Calculated properties

orthorhombic strontium bismuth tantalum oxide (Cmc2₁), sodium on the strontium site, each chemical potential set to the energy per atom of the pure element by r2SCAN with HSE06 band edges (remark: not checked against measurements) → defect formation energy with EF halfway between the VBM and CBM 3.75 eV, energetically most favorable charge state, Fermi level halfway between VBM and CBM -1 e
GaAlSb2 (P-4m2), Ge on Ga's site, an ordered alloy, with the pure elements as reservoirs by rev-vdW-DF2 with HSE06 band edges (remark: not checked against measurements) → defect formation energy with EF halfway between the VBM and CBM 0.81 eV, energetically most favorable charge state, Fermi level halfway between VBM and CBM 1 e
ordered AlSb₀.₅As₀.₅ (P4̄m2), nitrogen interstitial, ordered compound, μi set to the pure elements by r2SCAN+rVV10 with HSE06 band edges (remark: a lower state may be missing; not checked against measurements) → defect formation energy with EF halfway between the VBM and CBM 1.00 eV, energetically most favorable charge state, Fermi level halfway between VBM and CBM 0.00 e
orthorhombic Sb2Se3 (Pnma), As on Se's site, on the 4c site with 5 Sb neighbours at a mean 3.00 Å, with the pure elements as reservoirs by rev-vdW-DF2 with HSE06 band edges (remark: not checked against measurements) → defect formation energy with EF halfway between the VBM and CBM 0.99 eV, energetically most favorable charge state, Fermi level halfway between VBM and CBM -1 e
ordered In₀.₂₅Al₀.₇₅P (P4̄3m), iridium on the indium site, ordered compound, μi set to the pure elements by HSE06 (remark: a hybrid suits this metal reservoir poorly; not checked against measurements) → defect formation energy with EF halfway between the VBM and CBM 1.89 eV, energetically most favorable charge state, Fermi level halfway between VBM and CBM 0.00 e, E_form at the VBM (q = +2) 0.62 eV, E_form at the VBM (q = +1) 0.94 eV, E_form at the VBM (q = 0) 1.89 eV, E_form at the VBM (q = -1) 3.28 eV
inverse spinel dizinc stannate (P4₁22), gadolinium on the tin site, each chemical potential set to the energy per atom of the pure element by HSE06 (remark: the guest's 4f shell is frozen; not checked against measurements) → defect formation energy with EF halfway between the VBM and CBM -2.16 eV, energetically most favorable charge state, Fermi level halfway between VBM and CBM -1 e, E_form at the VBM (q = +1) -2.07 eV, E_form at the VBM (q = -1) -0.51 eV
Ga7AlAs8 (F-43m), Sb on As's site, an ordered alloy, on the 16e site with 4 Ga neighbours at a mean 2.46 Å, with the pure elements as reservoirs by rev-vdW-DF2 with HSE06 band edges (remark: not checked against measurements) → defect formation energy with EF halfway between the VBM and CBM 0.75 eV, energetically most favorable charge state, Fermi level halfway between VBM and CBM 0.00 e
Pb2ZrTiO6 (R3m), Mn on Ti's site, with the pure elements as reservoirs by rev-vdW-DF2 with HSE06 band edges (remark: not checked against measurements) → defect formation energy with EF halfway between the VBM and CBM 4.22 eV, energetically most favorable charge state, Fermi level halfway between VBM and CBM 0.00 e
Bi₃SbTe₆ (R3̄m), carbon on the tellurium site, ordered alloy, 6c site coordinated by 3 Bi (mean distance 3.07 Å), elemental reservoirs by r2SCAN+rVV10 with HSE06 band edges (remark: a lower state may be missing; not checked against measurements) → defect formation energy with EF halfway between the VBM and CBM 4.72 eV, energetically most favorable charge state, Fermi level halfway between VBM and CBM -2 e
B-Ta2O5 (C2/c), Co on Ta's site, with the pure elements as reservoirs by HSE06 (remark: a hybrid suits this metal reservoir poorly; not checked against measurements) → defect formation energy with EF halfway between the VBM and CBM 7.51 eV, energetically most favorable charge state, Fermi level halfway between VBM and CBM -2 e, E_form at the VBM (q = +4) 4.77 eV, E_form at the VBM (q = -1) 10.98 eV, E_form at the VBM (q = -2) 12.26 eV, E_form at the VBM (q = -3) 14.72 eV
ordered AlSb₀.₇₅As₀.₂₅ (P4̄3m), silicon on the antimony site, ordered compound, μi set to the pure elements by HSE06 (remark: not checked against measurements) → defect formation energy with EF halfway between the VBM and CBM 1.01 eV, energetically most favorable charge state, Fermi level halfway between VBM and CBM -1 e, E_form at the VBM (q = 0) 1.54 eV, E_form at the VBM (q = -1) 1.72 eV
B3 aluminium antimonide, selenium on the antimony site, each chemical potential set to the energy per atom of the pure element by rev-vdW-DF2 with HSE06 band edges (remark: not checked against measurements) → defect formation energy with EF halfway between the VBM and CBM -0.49 eV, energetically most favorable charge state, Fermi level halfway between VBM and CBM 1 e
beta-MoSi2 (P6222), interstitial Mn, with the pure elements as reservoirs by r2SCAN with HSE06 band edges (remark: an unsure finite-size correction; a lower state may be missing; not checked against measurements) → defect formation energy with EF halfway between the VBM and CBM 4.54 eV, energetically most favorable charge state, Fermi level halfway between VBM and CBM -1 e
orthorhombic diantimony trisulfide, lithium interstitial, each chemical potential set to the energy per atom of the pure element by rev-vdW-DF2 with HSE06 band edges (remark: a lower state may be missing; not checked against measurements) → defect formation energy with EF halfway between the VBM and CBM -1.71 eV, energetically most favorable charge state, Fermi level halfway between VBM and CBM 1 e
ordered Mg₀.₁₂₅Zn₀.₈₇₅Se (F4̄3m), sodium interstitial, ordered compound, μi set to the pure elements by r2SCAN with HSE06 band edges (remark: a lower state may be missing; not checked against measurements) → defect formation energy with EF halfway between the VBM and CBM -0.37 eV, energetically most favorable charge state, Fermi level halfway between VBM and CBM 1 e
ordered Hf₀.₅Zr₀.₅O₂ (Cmmm), palladium on the hafnium site, each chemical potential set to the energy per atom of the pure element by rev-vdW-DF2 with HSE06 band edges (remark: not checked against measurements) → defect formation energy with EF halfway between the VBM and CBM 9.90 eV, energetically most favorable charge state, Fermi level halfway between VBM and CBM -1 e
yttrium aluminum nitride YAl₃N₄ (Cm), oxygen interstitial, ordered compound, μi set to the pure elements by r2SCAN with HSE06 band edges (remark: a lower state may be missing; not checked against measurements) → defect formation energy with EF halfway between the VBM and CBM -1.21 eV, energetically most favorable charge state, Fermi level halfway between VBM and CBM 0.00 e
HfSiO4 (I41/amd), Cd on Si's site, with the pure elements as reservoirs by rev-vdW-DF2 with HSE06 band edges (remark: not converged with the cell's size; not checked against measurements) → defect formation energy with EF halfway between the VBM and CBM 8.60 eV, energetically most favorable charge state, Fermi level halfway between VBM and CBM -2 e
ordered Mg₀.₂₅Zn₀.₇₅Se (P4̄3m), palladium on the magnesium site, ordered compound, μi set to the pure elements by r2SCAN with HSE06 band edges (remark: not checked against measurements) → defect formation energy with EF halfway between the VBM and CBM 3.71 eV, energetically most favorable charge state, Fermi level halfway between VBM and CBM 0.00 e
rock-salt lead monoselenide (Fm3̄m), nitrogen on the selenium site, each chemical potential set to the energy per atom of the pure element by HSE06 (remark: not checked against measurements) → defect formation energy with EF halfway between the VBM and CBM 3.70 eV, energetically most favorable charge state, Fermi level halfway between VBM and CBM -1 e, E_form at the VBM (q = -1) 4.06 eV
ordered In₀.₁₂₅Al₀.₈₇₅N (Cm), barium on the indium site, ordered compound, μi set to the pure elements by HSE06 (remark: not checked against measurements) → defect formation energy with EF halfway between the VBM and CBM 3.83 eV, energetically most favorable charge state, Fermi level halfway between VBM and CBM -1 e, E_form at the VBM (q = +3) 3.14 eV, E_form at the VBM (q = +1) 3.30 eV, E_form at the VBM (q = 0) 4.34 eV, E_form at the VBM (q = -1) 6.10 eV
Al7BN8 (Cm), Cd on Al's site, an ordered alloy, on the 4b site with 4 N neighbours at a mean 1.90 Å, with the pure elements as reservoirs by r2SCAN with HSE06 band edges (remark: not checked against measurements) → defect formation energy with EF halfway between the VBM and CBM 4.81 eV, energetically most favorable charge state, Fermi level halfway between VBM and CBM -1 e
orthorhombic yttrium(III) fluoride, carbon on the yttrium site, each chemical potential set to the energy per atom of the pure element by rev-vdW-DF2 with HSE06 band edges (remark: not checked against measurements) → defect formation energy with EF halfway between the VBM and CBM 15.06 eV, energetically most favorable charge state, Fermi level halfway between VBM and CBM -1 e
orthorhombic tritantalum pentanitride, selenium on the nitrogen site, 8f Wyckoff site, 3 Ta neighbours at a mean 2.01 Å, elemental reservoirs by r2SCAN with HSE06 band edges (remark: not checked against measurements) → defect formation energy with EF halfway between the VBM and CBM 1.88 eV, energetically most favorable charge state, Fermi level halfway between VBM and CBM 1 e
InAlP2 (P-4m2), B on In's site, with the pure elements as reservoirs by r2SCAN with HSE06 band edges (remark: not checked against measurements) → defect formation energy with EF halfway between the VBM and CBM 1.52 eV, energetically most favorable charge state, Fermi level halfway between VBM and CBM 0.00 e
ordered Ga₀.₁₂₅Al₀.₈₇₅N (Cm), vanadium on the aluminum site, chemically ordered alloy, 4b position with a first shell of 4 N at a mean radius of 1.89 Å, each μ fixed at its elemental-phase value by rev-vdW-DF2 with HSE06 band edges (remark: not checked against measurements) → defect formation energy with EF halfway between the VBM and CBM 2.41 eV, energetically most favorable charge state, Fermi level halfway between VBM and CBM 1 e
zinc-blende AlP (F-43m), Ba on Al's site, with the pure elements as reservoirs by HSE06 (remark: not checked against measurements) → defect formation energy with EF halfway between the VBM and CBM 2.75 eV, energetically most favorable charge state, Fermi level halfway between VBM and CBM 0.00 e, E_form at the VBM (q = 0) 2.75 eV, E_form at the VBM (q = -1) 4.04 eV
cuprite red copper oxide, platinum interstitial, each chemical potential set to the energy per atom of the pure element by rev-vdW-DF2 with HSE06 band edges (remark: a lower state may be missing; not checked against measurements) → defect formation energy with EF halfway between the VBM and CBM 2.66 eV, energetically most favorable charge state, Fermi level halfway between VBM and CBM 0.00 e
ordered Mg₀.₅Zn₀.₅O (Pmc2₁), palladium on the magnesium site, ordered compound, μi set to the pure elements by rev-vdW-DF2 with HSE06 band edges (remark: not checked against measurements) → defect formation energy with EF halfway between the VBM and CBM 6.93 eV, energetically most favorable charge state, Fermi level halfway between VBM and CBM 1 e
rhombohedral lanthanum aluminium oxide, rhenium on the aluminum site, each chemical potential set to the energy per atom of the pure element by rev-vdW-DF2 with HSE06 band edges (remark: not checked against measurements) → defect formation energy with EF halfway between the VBM and CBM 5.97 eV, energetically most favorable charge state, Fermi level halfway between VBM and CBM 1 e
tetragonal lead(II) titanate, rhodium on the titanium site, each chemical potential set to the energy per atom of the pure element by r2SCAN with HSE06 band edges (remark: not checked against measurements) → defect formation energy with EF halfway between the VBM and CBM 7.91 eV, energetically most favorable charge state, Fermi level halfway between VBM and CBM -1 e
ScAl7N8 (Cm), Pb on Sc's site, an ordered alloy, with the pure elements as reservoirs by HSE06 (remark: a hybrid suits this metal reservoir poorly; not checked against measurements) → defect formation energy with EF halfway between the VBM and CBM 6.29 eV, energetically most favorable charge state, Fermi level halfway between VBM and CBM 1 e, E_form at the VBM (q = +1) 3.62 eV, E_form at the VBM (q = 0) 7.39 eV, E_form at the VBM (q = -1) 11.18 eV